{"compound": "Y-doped m-HfO2 (P21/c, 6.25% cation substitution, charge-compensating vacancies at 1.56% of O sites, dopants sequentially filling neighboring cation planes normal to the polar-phase b axis)", "system": "Hf30Y2O63 periodic cell, no epitaxial constraint, relaxed lattice", "method": "r2SCAN+rVV10", "mean Born effective charge of Y [e]": 3.90, "mean Born effective charge of Hf [e]": 5.10, "mean Born effective charge of O [e]": -2.55}
{"compound": "H-Ge(110) surface with each top Ge atom singly terminated", "system": "etch step H(g) → H (on the site's own Ge), with the surface's Ge-Ge parted (the first reaction of H• near the Ge-Ge chain bond of (*Ge)(*GeH)2GeH), 1.36 nm² slab model", "method": "r2SCAN+rVV10", "remark": "this method missed its lab check on barriers; another bond may react more easily; no saddle was found; semilocal DFT tends to lower or remove radicals' barriers", "activation barrier (from the start of the path) [eV]": 0.00}
{"compound": "reaction Ni(Me-amd)* → Ni* + Me-amd* on Si-terminated NiSi2(111) precovered with 5.2 Cl per nm²", "system": "1.15 nm² cell, Me-amd: N,N'-dimethylacetamidinate", "method": "RPBE//rev-vdW-DF2", "remark": "this method puts whole depositions too far uphill", "reaction energy (each species adsorbed separately) [eV]": -0.05}
{"compound": "alpha-quartz silica", "system": "pair made of a C-for-Si substitution and a C-for-O substitution, ground-state configuration in each charge state", "method": "r2SCAN", "remark": "not checked against measurements", "lowest principal value of the elastic dipole (positive if it expands the crystal) (charge +2, Fermi level at the valence band top) [eV]": -16.7, "middle principal value of the elastic dipole (positive if it expands the crystal) (charge +2, Fermi level at the valence band top) [eV]": -4.9, "highest principal value of the elastic dipole (positive if it expands the crystal) (charge +2, Fermi level at the valence band top) [eV]": 6.8}